Calculated properties

r²SCAN+rVV10 run on Ti8Nb in P6/mmm finished: frequency of ⁹³Nb's highest NQR line = 0.57 MHz
r²SCAN+rVV10 run on Ti7NbN8 in Fm-3m finished: frequency of ⁹³Nb's highest NQR line = 0 MHz
r²SCAN+rVV10 run on Ti3NbC4 in R-3m finished: frequency of ⁹³Nb's highest NQR line = 2.03 MHz